First-principles data

compound	space group	functional	result
tetragonal ScTl	P4/mmm, No. 123	DFT (r2SCAN)	NN Sc–Tl separation 3.15 Å
orthorhombic La<sub>3</sub>Au<sub>4</sub>In<sub>4</sub>	Immm, No. 71	DFT (r2SCAN)	NN Au–In separation 2.81 Å; NN La–Au separation 3.27 Å
Li4PdSnO6	C2	DFT (r2SCAN)	NN Pd–O separation 2.01 Å; NN Li–O separation 2.04 Å; NN Sn–O separation 2.07 Å
Zr4ZnAs	P4/mcc	DFT (r2SCAN)	As–As nearest-neighbor distance 2.75 Å; Zn–Zn nearest-neighbor distance 2.75 Å; NN Zr–As separation 2.84 Å
triclinic C<sub>17</sub>H<sub>12</sub>O<sub>4</sub>	P-1, No. 2	r2SCAN+rVV10	NN H–O separation 1.00 Å; NN C–H separation 1.08 Å; NN C–O separation 1.22 Å; C–C nearest-neighbor distance 1.37 Å
cubic YbMgNi<sub>4</sub>	F-43m, No. 216	DFT (r2SCAN)	Ni–Ni nearest-neighbor distance 2.43 Å; NN Mg–Ni separation 2.86 Å; NN Yb–Ni separation 2.87 Å
HgP2	C2/m	r2SCAN+rVV10	P–P nearest-neighbor distance 2.21 Å; NN Hg–P separation 2.49 Å
rhombohedral Pb<sub>4</sub>LaSb<sub>3</sub>O<sub>13</sub>	R3m, No. 160	DFT (r2SCAN)	NN Sb–O separation 1.94 Å; NN Pb–O separation 2.27 Å; NN La–O separation 2.38 Å
RhPt2	Cmcm	DFT (r2SCAN)	Pt–Pt nearest-neighbor distance 2.71 Å; NN Rh–Pt separation 2.73 Å
triclinic C<sub>26</sub>H<sub>30</sub>N<sub>12</sub>O<sub>8</sub>	P-1, No. 2	r2SCAN+rVV10	NN H–N separation 1.01 Å; NN H–O separation 1.02 Å; NN C–H separation 1.08 Å; NN C–O separation 1.22 Å; NN C–N separation 1.33 Å
trigonal SrLaPd<sub>2</sub>As<sub>2</sub>	P-3m1, No. 164	DFT (r2SCAN)	NN Pd–As separation 2.51 Å; NN La–As separation 3.22 Å; NN Sr–Pd separation 3.32 Å
monoclinic AuGe<sub>13</sub>Si<sub>17</sub>P	Pm, No. 6	DFT (r2SCAN)	NN Si–P separation 2.26 Å; Si–Si nearest-neighbor distance 2.35 Å; NN Ge–Si separation 2.39 Å; NN Au–Si separation 2.40 Å